Simulation summary

β-oxovanadium(V) phosphate | r2SCAN | bulk modulus K: 51 GPa